Simulation summary

Formula  System  Functional  Remark  Binding energy Eb of the carbon 1s level with respect to the vacuum level of the surface without adsorbates (calibrated to one measured line) [eV]
(0001)-oriented wurtzite-phase ZnO, surface-hydroxylated to 5.6 bridging OH groups/nm²  C atom (in C2H5OZn; bonded to 3 H and C) of the adsorbed product of the step O-ZnEt* + N2O → O-Zn(OEt)* + N2 (earlier: ZnEt2 binds at O-H and loses Et as C2H6), coverage 0.92 per nm²  HSE06 ΔSCF on r²SCAN+rVV10 geometries  its lab check passed, but had no case like this; the slab has an unscreened polarization field; the slab's own field lowers the top's lines by roughly 0.2 eV against the substrate's; the product may have lower forms  288.01